DFT results

| compound | symmetry | method | enthalpy of formation [eV per atom] |
|---|---|---|---|
| triclinic FrPtS2O8 | P-1 | DFT-r2SCAN | -1.33 |
| hexagonal TiYGe3 | P6_3/mmc | DFT-r2SCAN | -0.64 |
| trigonal PuPbLiCl6 | P-31c | r2SCAN+rVV10 | -2.02 |
| triclinic Ti2Mn3Li3O10 | P-1 | r2SCAN+U | -2.50 |